V2NbGa2 intermetallic (P4/mbm) (uniaxial [110] strain of -2.4%, laterally clamped) was studied in r²SCAN+SOC, where its density of states within about 0.2 eV of the Fermi level equals 0.459 states/eV per atom.